At the r2SCAN level, orthorhombic Mo3V3Ta2 (Immm) shows an elastic stiffness constant C44 of 89.7 GPa, an elastic stiffness constant C55 of 73.0 GPa and an elastic stiffness constant C66 of 15.6 GPa.